Computed values

PBE+SOC predicts that cubic MnCd₂Al (Fm3̄m) has an electronic density of states near the Fermi level (within about 0.2 eV) of 0.595 states/eV per atom, an average electron speed at the Fermi level of 3.898 10⁵ m/s and a maximum site-projected spin moment of 3.513 μB.

PBE gives monoclinic W₃Ta (P2/m) (lattice fixed to that of W₃Mo) an electronic density of states near the Fermi level (within about 0.2 eV) of 0.344 states/eV per atom, an average electron speed at the Fermi level of 7.858 10⁵ m/s, a ħω_p (directional average) of 6.678 eV and an orientation-averaged ρλ product of 10.23 10⁻¹⁶ Ω m².

LDA gives AlPSe3 (R-3) an electronic density of states near the Fermi level (within about 0.2 eV) of 0.574 states/eV per atom.

PBE gives orthorhombic ordered Ba₀.₅Sr₀.₅RuO₃ (Amm2) an electronic density of states near the Fermi level (within about 0.2 eV) of 0.640 states/eV per atom.

LDA gives tetragonal Sr₂TiNbO₆ (P4/mmm) an electronic density of states near the Fermi level (within about 0.2 eV) of 0.198 states/eV per atom.

PBEsol gives rhombohedral TiCrC₂ (R3̄m) (+0.8% equibiaxial strain in (0001)) an electronic density of states near the Fermi level (within about 0.2 eV) of 0.517 states/eV per atom, an average electron speed at the Fermi level of 2.762 10⁵ m/s, an elastic strain energy of 2.240 meV per atom and a mean in-plane stress σ∥ (positive = tensile) of 4.915 GPa.

PBE predicts that Pt3Zn3Ge2 (Pm) (-0.8% biaxial strain in the (001) plane) has an electronic density of states near the Fermi level (within about 0.2 eV) of 0.312 states/eV per atom.

PBE gives FeSi2 (P4/mmm) an electronic density of states near the Fermi level (within about 0.2 eV) of 0.376 states/eV per atom and an average electron speed at the Fermi level of 2.301 10⁵ m/s.

LDA predicts that monoclinic copper(II) bromide (C2/m) (+1.6% biaxial strain parallel to (001), zero out-of-plane strain) has an electronic density of states near the Fermi level (within about 0.2 eV) of 0.713 states/eV per atom and an average electron speed at the Fermi level of 3.282 10⁵ m/s.

LDA gives tetragonal CuMgS₂ (P4̄m2) an electronic density of states near the Fermi level (within about 0.2 eV) of 0.678 states/eV per atom, an average electron speed at the Fermi level of 2.970 10⁵ m/s, a GH of 8.57 GPa, an E_Hill of 24.76 GPa, a single-crystal elastic constant C11 of 92.42 GPa and a single-crystal elastic constant C12 of 54.01 GPa.

PBEsol gives orthorhombic ZrVSi₂ (Immm) (lattice fixed to that of TiVSi₂) an electronic density of states near the Fermi level (within about 0.2 eV) of 0.611 states/eV per atom and an average electron speed at the Fermi level of 4.693 10⁵ m/s.

PBE gives rhombohedral Li₂MgSnGe₂ (R3m) (+0.8% equibiaxial strain in (0001)) an electronic density of states near the Fermi level (within about 0.2 eV) of 0.165 states/eV per atom, an elastic strain energy of 0.706 meV per atom and a mean in-plane stress σ∥ (positive = tensile) of 0.736 GPa.

r2SCAN predicts that a 2D sheet of Bi₂Ga₄Se₆Te₃ has an electronic density of states near the Fermi level (within about 0.2 eV) of 0.192 states/eV per atom.

LDA+U gives cubic ordered Ba₀.₅Sr₀.₅MnO₃ (Fm3̄m) (remark: not the ground state; doubtful) an electronic density of states near the Fermi level (within about 0.2 eV) of 0.284 states/eV per atom and a spin polarisation near the Fermi level of 25.47 %.

PBE+D3(BJ) gives trigonal LiMo₃Se₆ (P3̄m1) an electronic density of states near the Fermi level (within about 0.2 eV) of 0.536 states/eV per atom.

PBE gives a 2D sheet of PdTaNbSe₆ (lattice fixed to that of PdTaNbS₆) an electronic density of states near the Fermi level (within about 0.2 eV) of 0.192 states/eV per atom.

PBEsol predicts that purple plague (AuAl2) (Fm-3m) (-0.75% uniaxial strain along [001]) has an electronic density of states near the Fermi level (within about 0.2 eV) of 0.302 states/eV per atom, an average electron speed at the Fermi level of 10.84 10⁵ m/s, an elastic strain energy of 0.251 meV per atom and an axial stress under uniaxial loading (tensile positive) of -0.579 GPa.

r2SCAN gives hexagonal Pd₃Sn (P6̄m2) an electronic density of states near the Fermi level (within about 0.2 eV) of 0.648 states/eV per atom and an average electron speed at the Fermi level of 4.290 10⁵ m/s.

PBE predicts that In2AlNAs2 (Cm) has an electronic density of states near the Fermi level (within about 0.2 eV) of 0.029 states/eV per atom.

LDA gives trigonal Al₂B₂N₃P (P3m1) an electronic density of states near the Fermi level (within about 0.2 eV) of 0.213 states/eV per atom.

PBE gives trigonal dimolybdenum carbide (P3̄1m) an electronic density of states near the Fermi level (within about 0.2 eV) of 0.680 states/eV per atom.

PBE predicts that a sheet of TiSTe (+3% biaxial strain in its plane) (remark: doubtful) has an electronic density of states near the Fermi level (within about 0.2 eV) of 0.322 states/eV per atom.

r2SCAN gives TaAs (P-6m2) an electronic density of states near the Fermi level (within about 0.2 eV) of 0.133 states/eV per atom.

PW91 predicts that cubic tantalum disilicide (Fm3̄m) (remark: doubtful) has an electronic density of states near the Fermi level (within about 0.2 eV) of 0.789 states/eV per atom and an average electron speed at the Fermi level of 5.438 10⁵ m/s.